We ran LAK on r2SCAN geometries on an In atom (bonded to 5 O; 3.65 Å from the defect) at an O vacancy (charge 0; the missing O was bonded to 3 In and 1 Zn; nearest metals Zn at 1.6 Å, In at 2.0 Å, In at 2.2 Å, In at 2.4 Å and In at 3.6 Å) in amorphous In-Ga-Zn-O (In:Ga:Zn = 5:1:3) (remark: such values missed their lab check, which had only other elements; a learned potential made the glass; it may ionize in a larger cell) and found that its ¹¹⁵In quadrupole coupling C_Q (eQV_zz/h) is -348 MHz.
When an In atom (bonded to 5 O; 2.60 Å from the defect) at interstitial H (charge +1; as a hydroxyl; nearest metals In at 2.6 Å, In at 2.6 Å, In at 2.7 Å, Ga at 2.8 Å and Ga at 2.8 Å) in amorphous InGaZnO4 of low density (5.53 g/cm³) is calculated with LAK on r2SCAN geometries (remark: such values missed their lab check, which had only other elements; a learned potential made the glass; includes a lasting rearrangement of the glass), the ¹¹⁵In quadrupole coupling C_Q (eQV_zz/h) is 248 MHz.